First-principles data

When Ca1 O7 Sr2 V2 (space group Amm2) is calculated with DFT-HSE06 (remark: doubtful: it includes the strain energy of another functional's geometry), the energy of mixing from Sr3V2O7 and Ca3V2O7 in the I4/mmm structure is 8.725 meV/atom.